Calculated properties

formula & space group & functional & mean Fermi velocity [10⁵ m/s] & energy relative to the P3m1 structure [meV/atom] \\
\hline
Ge2Si & I4/mmm & r²SCAN & 11.72 & 608.8 \\